Calculated properties

## KBr (#136)
sX-LDA results
calculated bandgap energy: 4.84 eV
experiment: KBr (rock-salt, Fm-3m): band gap = 7.5 eV (approximate)

## Ca$_2$RhCuN (#123)
PET-OMat-S (machine-learned potential) results
bulk modulus K: 74 GPa